DFT results

Compound, Case, Method, Strain energy E_s [meV per atom], Shear stress [GPa]
B2 nickel monoaluminide, +3% shear strain between [110] and [001], PET-OMAD-S (machine-learned potential), 3.763, 3.420